1. triclinic C12H12N2 in P-1, no. 2: HSE06 theoretical E_g 4.0 eV
2. monoclinic TlFe2I8 in C2/m, no. 12: r2SCAN+U+rVV10 magnitude of the Tl spin magnetic moment with spin-orbit coupling 0.14 μB, magnitude of the Fe spin magnetic moment with spin-orbit coupling 3.76 μB
3. Sr2GaAlS5 in Cmc21: r2SCAN elastic stiffness constant C44 27.9 GPa, elastic stiffness constant C55 33.8 GPa, elastic stiffness constant C66 34.5 GPa
4. monoclinic Rb3NpPu2Se6 in C2/m, no. 12: r2SCAN+rVV10 theoretical E_g 0.7 eV
5. C2H4N2O2 in P21/c: r2SCAN+rVV10 shifted to the HSE06 gap refractive index extrapolated to infinite wavelength 1.85, electronic dielectric constant 3.43, 589 nm refractive index 1.96, zero-frequency electronic birefringence Δn(0) 0.642, birefringence at a wavelength of 589 nm 0.816, V_d 9.3
6. C9H9Br3 in P-1: HSE06 theoretical E_g 4.3 eV
7. orthorhombic V12RuSi3 in Pmmm, no. 47: r2SCAN electronic density of states at the Fermi level N(E_F) 0.87 per eV per atom
8. tetragonal NiPt5 in P4/mmm, no. 123: r2SCAN unscreened free-electron (Drude) plasma energy 7.19 eV, minimum principal-axis bare plasma energy ħω_p,min 6.45 eV, Q_LSP (−ε′/ε″) at 633 nm 0.87, solar-weighted absorptance of an optically thick sample 23 %, visible light transmission (VLT) through a 10 nm film 18 %, width of the photon-energy range with hyperbolic dispersion 0.00 eV
9. trigonal Ba3Au2Zn2Sb4 in P-3m1, no. 164: r2SCAN+rVV10 volume-normalised absorption cross-section of a small spherical particle in water over 400–700 nm 12 μm²/μm³, volume-normalised absorption cross-section of a small spherical particle in water over 700–1350 nm 1.7 μm²/μm³
10. tetragonal BaPd4Sn2 in I4/mcm, no. 140: r2SCAN atomic volume 21 Å^3/atom
11. K2Cu3CdF12 in R-3m: r2SCAN electric field gradient V_zz at K -0.39 ×10²¹ V/m², η of the EFG at K 0.85, magnitude of the K quadrupole coupling constant 0.563 MHz, highest K NQR frequency 0.313 MHz, electric field gradient V_zz at Cu -9.41 ×10²¹ V/m², η of the EFG at Cu 0.08
12. tetragonal LaCoGaN in P4/nmm, no. 129: r2SCAN max. atomic-sphere spin moment m_s 0.45 μB
13. monoclinic BaY2Si2S8 in Cc, no. 9: r2SCAN shifted to the HSE06 gap threshold energy for direct absorption of 1 per micrometer 3.87 eV, theoretical onset–gap separation (E_onset − E_gap) 0.03 eV, threshold energy for direct absorption of 10 per micrometer 4.29 eV, α_dir(589 nm) 0.00 per μm, ideal solar cell efficiency for a 0.5 μm thick absorber with direct absorption only 0.1 %
14. trigonal Mg2Hf4CN in P-3m1, no. 164: r2SCAN volume-normalised absorption cross-section of a small spherical particle in water over 400–700 nm 21 μm²/μm³, volume-normalised absorption cross-section of a small spherical particle in water over 700–1350 nm 5.5 μm²/μm³
15. tetragonal Tl5Te2At in I4/mcm, no. 140: r2SCAN+rVV10 Bader volume averaged over Tl sites 31.1 Å³, Bader volume averaged over Te sites 39.2 Å³, Bader volume averaged over At sites 45.0 Å³
16. GaP2O6F in C2/c: r2SCAN theoretical direct gap E_g^dir 5.82 eV
17. trigonal Ti3Ir2Zn in P-3m1, no. 164: r2SCAN Bader partial charge averaged over Ti sites 1.45 e, Bader partial charge averaged over Ir sites -2.07 e, Bader partial charge averaged over Zn sites -0.23 e
18. tetragonal KNaIn2Cl8 in I-4, no. 82: r2SCAN+rVV10 shifted to the HSE06 gap threshold energy for direct absorption of 1 per micrometer 4.83 eV, theoretical onset–gap separation (E_onset − E_gap) 0.03 eV, threshold energy for direct absorption of 10 per micrometer 5.41 eV, α_dir(589 nm) 0.00 per μm, ideal solar cell efficiency for a 0.5 μm thick absorber with direct absorption only 0.0 %
19. orthorhombic BaPb2Te3 in Immm, no. 71: r2SCAN+rVV10 n-type DOS effective mass 0.81 m₀, CB effective density of states at 300 K 1.8e+19 cm⁻³, CB1–CB2 separation 0.13 eV, m_h* 0.33 m₀, density of states effective mass of holes 0.56 m₀, N_v at 300 K 1e+19 cm⁻³
20. monoclinic Ca(H2PO2)2 in C2/c, no. 15: r2SCAN+rVV10 intralayer electron effective mass 2.1 m₀, n-type DOS effective mass 3.1 m₀, CB effective density of states at 300 K 1.4e+20 cm⁻³, CB1–CB2 separation 0.14 eV, m_h* 3.2 m₀, in-plane hole effective mass 5.0 m₀
21. monoclinic KEu(CO3)2 in C2/c, no. 15: r2SCAN shifted to the HSE06 gap theoretical onset–gap separation (E_onset − E_gap) 0.00 eV, threshold energy for direct absorption of 10 per micrometer 2.81 eV, α_dir(589 nm) 0.00 per μm, ideal solar cell efficiency for a 0.5 μm thick absorber with direct absorption only 8.2 %
22. WCr3Ni12 in P4/mmm: r2SCAN tungsten site moment 0.11 μB
23. orthorhombic BaGa2UCl8 in Pmmm, no. 47: r2SCAN+rVV10 a-axis hole effective mass 1.2 m₀, c-axis hole effective mass 1.7 m₀, hole effective mass along [010] 3.5 m₀
24. CaBPO5 in P3121: r2SCAN Bader volume averaged over Ca sites 12.0 Å³, Bader volume averaged over B sites 1.1 Å³, Bader volume averaged over P sites 2.8 Å³, Bader volume averaged over O sites 13.8 Å³